Simulation summary

amorphous InGaZnO4, In atom (bonded to 5 O at 2.05 to 2.20 Å), defect-free, quenched sample 5 | r²SCAN with semicore states (remark: such values missed their lab check, which had only other elements; a learned potential made the glass) | C_Q (e²qQ/h) of ¹¹⁵In -100 MHz